Calculations on Pt on Zn's site in ZnInGaO4 (R3m) (ordered model, charge +2, 2 unpaired electrons, no free-carrier scattering, 1e20 defects/cm³) with HSE06 (partly with r2SCAN force constants) + T-matrix and Boltzmann transport (remark: the same calculation in r2SCAN missed its lab check on dopants that give free carriers; the defect's scattering is probably a little low; leaves out scattering by the defect's spin or reorientation; the real, disordered material conducts heat much less well) yield a ⟨τ_ph-def⁻¹⟩ at 0.5 THz of 0.14 ns⁻¹, a ⟨τ_ph-def⁻¹⟩ at 1 THz of 5.3 ns⁻¹, a ⟨τ_ph-def⁻¹⟩ at 1.5 THz of 160 ns⁻¹, a ⟨τ_ph-def⁻¹⟩ at 2 THz of 82 ns⁻¹, a ⟨τ_ph-def⁻¹⟩ at 3 THz of 62 ns⁻¹ and a ⟨τ_ph-def⁻¹⟩ at 4 THz of 82 ns⁻¹.
With harmonic transition-state theory on rev-vdW-DF2, we obtain for the reaction H2* + O* → OH* + H* on Mo(110) precovered with 10.7 O per nm² (1.12 nm² cell) (remark: this method missed its lab check on clean surfaces' barriers; the layer rearranges into a lower form than its reference; the layer has a lower arrangement that the search missed; the layer rearranges into a higher form than its reference, and a lower one may exist) a log10(k_rev/s⁻¹) at 300 °C, per site at unit coverages of 0.5.
Calculations on an O atom (bonded to 1 In, 1 Ga and 2 Zn; 2.26 Å from the defect) at an O vacancy (charge +2; the missing O was bonded to 3 In; nearest metals In at 2.2 Å, In at 2.5 Å, Ga at 2.7 Å, Zn at 2.7 Å and Zn at 2.8 Å) in a-In–Ga–Zn–O with cation ratio In:Ga:Zn = 2:1:1 with LAK on r2SCAN geometries (remark: such values missed their lab check; a learned potential made the glass; includes a lasting rearrangement of the glass; the sign means little, as η is near 1) yield a ¹⁷O QCC (C_Q) of 2.81 MHz.
Calculations on the reaction AlH2(Me-amd)* → AlH(Me-amd)* + H* on Ir(111) (Me-amd: N,N'-dimethylacetamidinate) with rev-vdW-DF2 (remark: this method puts whole depositions too far uphill; a bond is so stretched that an adsorbate may be little more than its pieces) yield a reaction energy relative to isolated adsorbed species, without coadsorbate interactions of -0.01 eV.
With r2SCAN+rVV10, we obtain for an unsupported slab model of β-Ga2O3(010) built from 10 cation layers of the C2/m crystal (Miller indices referred to a 12.2 × 3.0 × 5.8 Å cell, under +2% biaxial strain, clean surfaces) (remark: not checked against measurements) an in-plane stress σ along the 5.93 Å cell vector (bulk reference at the same strain, + tensile, − compressive) of 8.46 GPa, a yy component of the bulk stress tensor at equal strain (x along the 5.93 Å cell vector, z along the film normal, positive for tension) of 5.88 GPa, a bulk shear stress magnitude τ at the same strain (in-plane, along the 5.93 Å cell edge) of 0.32 GPa, a surface stress component parallel to the 5.93 Å lattice vector (positive = tensile) of -1.62 N/m, a surface stress σ_s perpendicular to the 5.93 Å cell vector (negative if compressive) of 1.82 N/m and a magnitude of the surface stress f_xy (x along the 5.93 Å cell edge) of 0.45 N/m.
With hybrid DFT (HSE06), we obtain for a H interstitial complexed with W incorporated on the Hf sublattice (H_i–W_Hf) in monoclinic hafnium oxide (most stable configuration of each charge state) (remark: not checked against measurements) a relaxation volume of the defect with charge 0 of -3.1 Å3.
With r2SCAN+rVV10//rev-vdW-DF2, we obtain for SiH3F_ads → SiH2F_ads + H_ads on silicon-terminated tetragonal MoSi2(112) (remark: not checked against measurements) a reaction energy relative to isolated adsorbed species, without coadsorbate interactions of -1.18 eV.
Calculations on bis(acetylacetonato)dicarbonylruthenium adsorbed on bare C54 TiSi2(001) surface (supercell area of 1.57 nm²) with r2SCAN+rVV10 (remark: a lower, reacted state exists; includes a rearrangement of the surface; the adsorbed molecule has a nearly broken bond; the slab has a lower form) yield a shortest distance from the molecule's O to the surface's Si of 1.69 Å, a shortest distance from the molecule's O to the surface's Ti of 1.96 Å, a shortest distance from the molecule's C to the surface's Si of 1.95 Å, a relative lengthening of the molecule's most elongated Ru-O bond upon adsorption of 92 % and a Q_Bader(adsorbate) of -3.20 e.
With r2SCAN with semicore states, we obtain for an O atom (bonded to 2 Ga and 2 Zn at 1.87 to 2.28 Å) in a-In–Ga–Zn–O with cation ratio In:Ga:Zn = 2:3:1 (defect-free, melt-quenched sample 1) (remark: such values missed their lab check; a learned potential made the glass) a ¹⁷O QCC (C_Q) of 3.70 MHz.
With rev-vdW-DF2, we obtain for NH2 adsorbed on the Rh (211) facet a d_min(N–Rh), adsorbate N to surface Rh of 2.05 Å and a N–H bond length in the adsorbate of 1.02 Å.
Calculations on an O vacancy near the interface of amorphous HfO2 on amorphous In3GaZn2O8 (6.3 Å into the amorphous In3GaZn2O8 from interface 2, total charge 0, reaction: the O vacancy + H2 → 2 H on its cations) with DFT (r2SCAN) (remark: one path at one site in one model; may include a change elsewhere in the stack; only H's modes are counted; not checked against measurements) yield a change in forward barrier height due to zero-point energy, for hydrogen of -0.058 eV, a ZPE correction to E_a,fwd with D in place of H of -0.041 eV, a zero-point energy correction to the reverse barrier for hydrogen of -0.055 eV, a zero-point contribution to the barrier of the back reaction with deuterium of -0.039 eV, a zero-point energy correction to the reaction energy, with hydrogen of -0.003 eV and a ZPE correction to the reaction energy (D) of -0.002 eV.
With ωB97M-V//ωB97X-D3(BJ), we obtain for the gas-phase dissociation BCl3(OMe2)⁻ (in loosely held pieces) → BCl3⁻ + Me2O (remark: not checked against measurements) a dissociation energy D_0 of 1.85 eV.
With DFT (r2SCAN), we obtain for Al at the (11-24)[1-100] symmetric tilt grain boundary in hcp Ru (substituting on the most compressed Ru site, one solute atom per 0.65 nm²) (remark: this method missed its lab check) a segregation energy from substitutional solution in bulk ruthenium (negative when the solute is bound) of -0.18 eV.
Calculations on an F atom (in F2Si; bonded to Si; one of 2 alike) of reacted SiF2 (inserted into a surface Si-O bond) on OH-terminated amorphous SiO2 (4.1 OH nm⁻²) (adsorbate coverage of 0.69 per nm²) with r2SCAN ΔSCF on r2SCAN+rVV10 geometries (remark: its lab check passed, but had no case like this; one small patch, and a learned potential made the glass; the surface is metastable, as it has a lower form; other products may be lower) yield a F 1s binding energy (referenced to the vacuum level of the adsorbate-free surface, calibrated to one measured line) of 692.34 eV.
With HSE06 (relaxed in HSE06) + transition-state theory with r2SCAN prefactors, we obtain for oxygen vacancy in amorphous In–Ga–Zn–O (In:Ga:Zn = 3:2:1) (model 8 (174 atoms/cell)) (remark: a learned potential made the glass; not checked against measurements) a defect diffusivity at 100 °C in charge state +2, as log10(D in cm²/s) of -20.6, a defect diffusivity at 200 °C in charge state +2, as log10(D in cm²/s) of -16.7, a defect diffusivity at 300 °C in charge state +2, as log10(D in cm²/s) of -14.0 and a defect diffusivity at 400 °C in charge state +2, as log10(D in cm²/s) of -12.2.
With rev-vdW-DF2, we obtain for cleavage of a bond to H in SiH2N(C(CH3)(NCH3))(CH3)* forming SiHN(C(CH3)(NCH3))(CH3)* and H* on copper (111) (remark: this method missed its lab check) an activation barrier relative to the adsorbed reactant of 0.55 eV.